triclinic Ca2GaSnN3 (P-1, triclinic) | DFT (r2SCAN) | computed band gap 1.65 eV
nickeline (nickel monoarsenide) (P6_3/mmc, hexagonal), spin polarization neglected | r2SCAN+rVV10 | formation energy -0.31 eV per atom; vs experiment: NiAs (hexagonal, P63/mmc): formation enthalpy = -72 kJ/mol (298 K)
triclinic Sr2FeRuO6 (P1, triclinic), (11-2) slab | DFT (r2SCAN) (remark: may be polar) | E_surf 1.33 J/m²
trigonal Ge2As2Te5 (P-3m1, trigonal) | vdW-DF3-opt2 | volume per atom 27.4 Å³ per atom